Simulation summary

Calculations on GeS$_2$Se$_2$Sr$_2$ in P2$_1$/m, no. 11 with r2SCAN+rVV10 yield a Ge–S nearest-neighbor distance of 2.21 Å, a Ge–Se nearest-neighbor distance of 2.33 Å and a Sr–S nearest-neighbor distance of 3.04 Å.
Calculations on CaCuGe$_2$O$_6$ in P2$_1$/c, no. 14 with r2SCAN+U yield a Ge–O nearest-neighbor distance of 1.71 Å, a Cu–O nearest-neighbor distance of 1.93 Å and a Ca–O nearest-neighbor distance of 2.34 Å.
Calculations on CoN$_3$NpRb in P-1, no. 2 with r²SCAN yield a Co–N nearest-neighbor distance of 1.84 Å, a Np–N nearest-neighbor distance of 2.02 Å and a Rb–N nearest-neighbor distance of 3.09 Å.
With r2SCAN+U, we obtain for Br$_4$Fr$_2$O$_2$Pu in P2$_1$/c, no. 14 a Pu–O nearest-neighbor distance of 1.74 Å, a Pu–Br nearest-neighbor distance of 2.83 Å and a Fr–O nearest-neighbor distance of 3.42 Å.